DFT-LDA run on SnCdSeTe in P4mm finished: bulk modulus = 51 GPa
r²SCAN run on AlInGa2O6 in P-3m1 finished: bulk modulus = 210 GPa
GGA-PBEsol run on Co₂NCl in P4̄m2 finished: bulk modulus = 131 GPa
PET-OMat-S+D3(BJ) (machine-learned potential) run on ordered In₀.₅Ga₀.₅Se₀.₅Te₀.₅ in P6̄m2 finished: bulk modulus = 28 GPa
PET-MAD-S 1.6 (machine-learned potential) run on Si finished: bulk modulus = 87 GPa [expt.: bulk modulus = 98 GPa (cubic diamond, 298 K)]
GGA-PBEsol run on TiN in Fm-3m, on the lattice of ZrN finished: bulk modulus = 84 GPa [expt.: unstrained TiN (rock-salt, Fm-3m): bulk modulus = 318 GPa]
PET-OMat-S (machine-learned potential) run on Hg2STe in P-4m2 finished: bulk modulus = 41 GPa
GGA-PBE run on TiSrO₃ in Pm3̄m, keeping the SrHfO₃ lattice finished: bulk modulus = 78 GPa [expt.: unstrained TiSrO3 (Pm-3m): bulk modulus = 179 GPa]
GGA-PBEsol run on SnAuLi₂ in F4̄3m, keeping the Li₂AuGe lattice finished: bulk modulus = 126 GPa
vdW-DF2 run on PbHgSe₂ in P4/mmm finished: bulk modulus = 39 GPa
EAM (force field) run on Pd₅CoFe₆ in P4/mmm finished: bulk modulus = 168 GPa
GGA-PBEsol run on ZnSnSi2O7 in C2 finished: bulk modulus = 164 GPa